DFT results

[r2SCAN] SrCu3Si (Imma): maximum ρλ over the transport axes = 23.2 ×10⁻¹⁶ Ω m²
[r2SCAN] GdIrIn (P-62m): maximum ρλ over the transport axes = 35.3 ×10⁻¹⁶ Ω m²
[r²SCAN+rVV10] Y3Bi2Sb (P-3m1): maximum ρλ over the transport axes = 73.6 ×10⁻¹⁶ Ω m²
[r2SCAN] CoNi7 (P-6m2): maximum ρλ over the transport axes = 6.51 ×10⁻¹⁶ Ω m², transport spin polarization = 61 %